First-principles data

Calculations on Y,H-codoped t-Hf$_{0.5}$Zr$_{0.5}$O$_{2}$ (P42/nmc) with 6.25% Y on the cation sublattice and 3.12% H on the anion sublattice (no applied stress, one SQS realization with cell contents Hf$_{15}$Zr$_{15}$Y$_{2}$O$_{62}$H$_{2}$) with r²SCAN+rVV10 (remark: not checked against measurements) yield a B$_{H}$ of 187 GPa and a G$_{VRH}$ of 63 GPa.

Calculations on N$_{2}$O on non-crystalline HfO$_{2}$ with 6.7 F per nm² (not dissociated, surface concentration 0.84E14 cm-2) with rev-vdW-DF2//r²SCAN+rVV10 (remark: not checked against measurements; one small patch, and a learned potential made the glass; the surface is metastable, as it has a lower form) yield an adsorption energy E$_{ads}$ (negative = exothermic) of -0.43 eV.

Calculations on an O atom (bonded to 3 Ga; to 2 Ga without the defect; 2.75 Å from the defect) at interstitial H (charge -1; as H on metal; nearest metals Ga at 1.5 Å, Ga at 2.6 Å, Ga at 3.4 Å, Ga at 3.4 Å and Ga at 3.5 Å) in Ga$_{2}$O$_{3}$ with an amorphous structure with LAK on r²SCAN geometries (remark: such values missed their lab check; a learned potential made the glass; usually not the lowest form at this charge) yield a ¹⁷O quadrupole coupling C_Q (eQV_zz/h) of 4.16 MHz.

Calculations on an O vacancy (charge 0; 2.2 Å into the amorphous SiO2 from the interface; nearest its centre are Si at 1.3 Å, Si at 1.4 Å and O at 2.3 Å) in a stack of SiO2 on Si0.5Ge0.5(001) strained to Si with PBEsol on HSE06 geometries (remark: atoms' shifts narrowly missed their lab check; one small model of the interface; the alloy is an ordered stand-in) yield an initial-state O 1s binding energy shift due to the defect, for a single atom 4.0 Å from the defect centre of 0.02 eV and an initial-state Si 2p binding energy shift due to the defect, for a single atom 4.0 Å from the defect centre of 0.06 eV.